| Formula | Symmetry | Functional | Result |
|---|---|---|---|
| CaLaTiO4 | Aem2 | r²SCAN+U | calculated E_g^dir 1.10 eV |
| orthorhombic SrBiF5 | Pbcm | r²SCAN | calculated E_g^dir 5.97 eV; calculated band gap including spin-orbit coupling 5.32 eV |